Computed values

- diamond cubic Si (Fd-3m): HSE06 calculated Eg 1.14 eV [lab value: band gap = 1.12 eV (adamantine, 300 K)]
- ZnTaNbO₆ (Cm): r2SCAN volume 11.5 A^3/atom